DFT results

Compound & Space group & Method & Mean atomic volume [Å^3/atom] \\
\hline
Al9Rh2Ca & I4_1/amd, tetragonal & r²SCAN & 16.5 \\
MnSrPF & P4/nmm, tetragonal & r²SCAN & 18.3 \\
Pt12CoFe3 & P4/mmm, tetragonal & r²SCAN & 14.6 \\
Zr4CuZn & P4/mmm & r²SCAN & 19.8 \\